SrPtGaSn2 [Fmm2] / r²SCAN / near-Fermi-level density of states (DOS, window half-width ≈ 0.4 eV): 0.326 states/eV per atom / highest Γ-point phonon frequency of the simulation cell: 214.1 1/cm
FeRh3AlGa [I4/mmm] / r²SCAN / near-Fermi-level density of states (DOS, window half-width ≈ 0.4 eV): 0.412 states/eV per atom / degree of spin polarisation around E$_F$: -44.79 % / highest Γ-point phonon frequency of the simulation cell: 330.7 1/cm / max. atomic spin moment m$_s$: 3.450 μ_B / energy relative to the composition-weighted average of FeRh$_3$Al$_2$ and FeRh$_3$Ga$_2$ in their P4/mmm forms: 1.000 meV per atom
HfTa$_2$W$_3$C$_6$ [P4mm, no. 99], lattice parameters set to HfTa$_2$Nb$_3$C$_6$ values / PBEsol / near-Fermi-level density of states (DOS, window half-width ≈ 0.4 eV): 0.410 states/eV per atom
VWGe$_4$ [C2/m, no. 12] / r²SCAN / near-Fermi-level density of states (DOS, window half-width ≈ 0.4 eV): 0.343 states/eV per atom / highest Γ-point phonon frequency of the simulation cell: 280.9 1/cm
Ti$_4$MoS$_5$Se$_5$ [P3m1, no. 156] / optB88-vdW / near-Fermi-level density of states (DOS, window half-width ≈ 0.4 eV): 0.408 states/eV per atom
CuRh$_3$Al$_4$ [Im$\bar{3}$m, no. 229] / r2SCAN+rVV10 / near-Fermi-level density of states (DOS, window half-width ≈ 0.4 eV): 0.408 states/eV per atom
Ti$_3$Ag [Pm$\bar{3}$n, no. 223] / r2SCAN-L / near-Fermi-level density of states (DOS, window half-width ≈ 0.4 eV): 1.283 states/eV per atom
Ga$_4$AlInN$_4$SbP [Cm, no. 8] / r²SCAN / near-Fermi-level density of states (DOS, window half-width ≈ 0.4 eV): 0.192 states/eV per atom / highest Γ-point phonon frequency of the simulation cell: 645.5 1/cm
TiNbMoGa [Cmm2, no. 35] / r2SCAN+SOC / near-Fermi-level density of states (DOS, window half-width ≈ 0.4 eV): 0.479 states/eV per atom
TaPd2Zn [Fmmm] / LDA / near-Fermi-level density of states (DOS, window half-width ≈ 0.4 eV): 0.779 states/eV per atom
MnMoS$_4$ [P2/m, no. 10] / r2SCAN+rVV10 / near-Fermi-level density of states (DOS, window half-width ≈ 0.4 eV): 0.411 states/eV per atom / degree of spin polarisation around E$_F$: 41.75 % / highest Γ-point phonon frequency of the simulation cell: 362.1 1/cm / max. atomic spin moment m$_s$: 3.332 μ_B
GeNb$_2$SiSb$_2$ [P$\bar{4}$m2, no. 115] / WC+SOC / near-Fermi-level density of states (DOS, window half-width ≈ 0.4 eV): 0.248 states/eV per atom
TaTi$_3$Co$_2$ [Fmm2, no. 42] / vdW-DF3-opt2 / near-Fermi-level density of states (DOS, window half-width ≈ 0.4 eV): 1.332 states/eV per atom / energy relative to the composition-weighted average of Ta$_2$Co and Ti$_2$Co in their I4/mcm forms: 13.89 meV per atom
Pd$_6$CuAu$_2$Zn$_3$ [Cmmm, no. 65] / r2SCAN+SOC / near-Fermi-level density of states (DOS, window half-width ≈ 0.4 eV): 0.264 states/eV per atom
TiSi$_4$TaC$_6$ [P3m1, no. 156], (10$\bar{1}$0) biaxial strain, ε = -1.2% / r2SCAN+SOC (remark: doubtful: the average over energy may be far from the value at the Fermi level itself, and can even change the other way) / near-Fermi-level density of states (DOS, window half-width ≈ 0.4 eV): 0.158 states/eV per atom
ZnSi [Pnma, no. 62], lattice parameters set to MgSi values / BLYP / near-Fermi-level density of states (DOS, window half-width ≈ 0.4 eV): 0.293 states/eV per atom